We ran MACE-MPA-0 (machine-learned potential) on Co6Si6Ti [P6/mmm, hexagonal] and found that its min. optical phonon freq. at Γ (imag. as negative) is -60.52 cm^-1.